First-principles data

Y$_{3}$SbSe$_{6}$ (space group P2$_{1}$/m, No. 11) / r2SCAN+rVV10 / magnetic moment per atom 0.00 μB per atom
Ni3V2O6 (space group P-1) / r2SCAN+U / cell volume per atom 9.9 Å³ per atom
ThRh6SnAs3 (space group P-6m2) / DFT-r2SCAN / cell volume per atom 16.6 Å³ per atom
LiMn$_{2}$Ir$_{4}$Ga (space group R-3m, No. 166) / r2SCAN with spin-orbit coupling, self-consistent / K (self-consistent r2SCAN+SOC) 17.72 MJ/m³ / magnetocrystalline anisotropy energy (MAE) per magnetic atom from self-consistent r²SCAN calculations 5.882 meV
SrZnPF (space group P4/nmm, No. 129) / DD-r2SCANH with spin-orbit coupling / DD-r2SCANH minimum direct gap minus fundamental gap 0.00 eV
PbB$_{26}$O$_{40}$ (space group C2, No. 5) / DFT-HSE06 / cell volume per atom 12.5 Å³ per atom
La$_{2}$NiZnPb$_{2}$ (space group P3m1, No. 156) / DFT-r2SCAN / magnetic moment per atom 0.00 μB per atom
Sr$_{2}$AuP (space group Fm-3m, No. 225) / DFT-r2SCAN / computed E$_{gap}$ 0.84 eV
Cs2HgTe (space group Fm-3m) / DFT-r2SCAN / ΔH$_{f}$ -0.93 eV/atom
sodium nickel oxide (space group P2/c, No. 13) / DFT-r2SCAN / computed E$_{gap}$ 0.58 eV
CuAu-ordered Ga$_{0.5}$Al$_{0.5}$As (space group P-4m2, No. 115) / evGW0 from r2SCAN / evGW0 direct band gap 2.19 eV
Cd2CoFeO6 (space group P21/c) / r2SCAN+U / mass density 6.88 g/cm^3 / energy above the convex hull of competing phases 127 meV/atom